Q: What does DD-PBE0 on HSE06 geometries give for Ir on Zr's site in monoclinic ZrO2 [P21/c] (charge 0, spin 1/2, about C1 symmetry, nucleus: Zr with 7 O at 2.06 to 2.32 Å, 3.36 Å from the atom with the most spin) (remark: hardly checked against measurements for such a metal; the isotropic part lacks core polarization)?
A: The axial ⁹¹Zr hyperfine coupling b (A∥ = a + 2b) is -1.07 MHz.